[r2SCAN] Mo3Si in Pm-3n, cubic, freestanding [111]-oriented nanowire, 0.59 nm in diameter,, wire stoichiometry Mo12Si4, 16 atoms in the 1D unit cell: bond deficit of the ideal cut normalised to the bulk bond count (r_cut = 3.28 Å) = 47 %, undercoordinated atom fraction (as cut, before relaxation) = 100 %
[r2SCAN] Ti in P63/mmc, hexagonal, freestanding [0001]-oriented nanowire, 0.44 nm in diameter,, periodic cell containing 4 atoms: bond deficit of the ideal cut normalised to the bulk bond count (r_cut = 3.45 Å) = 62 %, undercoordinated atom fraction (as cut, before relaxation) = 100 %
[r2SCAN] Ru2Al3 in I4/mmm, tetragonal, freestanding [100]-oriented nanowire, 1.34 nm in diameter,, wire stoichiometry Al19Ru13, 32 atoms in the 1D unit cell: bond deficit of the ideal cut normalised to the bulk bond count (r_cut = 3.18 Å) = 19 %, undercoordinated atom fraction (as cut, before relaxation) = 62 %